{"formula": "Nd2O2CN2", "sg": "#164", "xc": "r²SCAN", "N-site Vzz [×10²¹ V/m²]": 1.38, "EFG asymmetry (N)": 0.00, "absolute value of eQV_zz/h at the nitrogen nucleus [MHz]": 0.683, "position of the highest-frequency peak in the nitrogen NQR spectrum [MHz]": 0.512}
{"formula": "ZnIr2Sc3", "sg": "#123", "xc": "r²SCAN", "ρλ along the worst axis [×10⁻¹⁶ Ω m²]": 25.2}
{"formula": "SnHgCu2Te2S2", "sg": "#5", "xc": "r2SCAN+rVV10", "Bader volume averaged over Cu sites [Å3]": 15.5, "Bader volume averaged over Hg sites [Å3]": 26.5, "Bader volume averaged over Sn sites [Å3]": 22.8, "Bader volume averaged over Te sites [Å3]": 35.1, "Bader volume averaged over S sites [Å3]": 25.2}
{"formula": "Ni6Mg2C", "sg": "#225", "xc": "r²SCAN", "electron occupation of the 3d subshell per nickel atom": 8.9, "normalized first moment of the occupied Ni 3d projected density of states about EF [eV]": -1.98, "electron occupation of the 2p subshell per carbon atom": 3.5, "normalized first moment of the occupied C 2p projected density of states about EF [eV]": -5.94}